Simulation summary

| Crystal | Case | Functional | Q_Bader(Nb), q = +2 [e] | Q_Bader(Nb), q = +1 [e] | Q_Bader(Nb), q = 0 [e] |
|---|---|---|---|---|---|
| luzonite-type Ga0.75Al0.25As | Nb_Al, alloy with an ordered atomic arrangement | r2SCAN | 1.48 | 1.38 | 1.23 |
| CdTe | Nb_Cd | r2SCAN+rVV10 | 1.35 | 1.23 | 1.05 |